Calculated properties

Calculations on B2 NiGa [Pm-3m] (-3% biaxial strain in the (110) plane, other dimensions held) with SevenNet-0 (machine-learned potential) (remark: without LO-TO splitting) yield a highest-frequency Γ mode without LO–TO splitting of 258 cm-1.
Calculations on TiTa [Cmmm] (-1.6% uniaxial strain along [100]) with GGA-PBEsol (remark: without LO-TO splitting) yield a highest-frequency Γ mode without LO–TO splitting of 168 cm-1.